wurtzite AlN [P63mc], Ir on Al's site, charge 0, spin 1, about C3v symmetry, nucleus: Ir with 4 N at 2.06 to 2.07 Å, part of the defect and with the most spin by r²SCAN on HSE06 geometries (remark: transition-metal guests' couplings missed their lab check; the orbital term is left out, and may be large; the isotropic part lacks core polarization; in a test radical the isotropic part was over 25% off the all-electron value) → anisotropic ¹⁹³Ir hyperfine constant b (A∥ = a + 2b) -19.2 MHz